First-principles data

strained In2AsP with ε = −1% by golden rule with model ε(q) on k·p from HSE with spin-orbit coupling, exact exchange interpolated by composition → log10 of the direct Auger recombination coefficient for electrons -30.03 cm⁶/s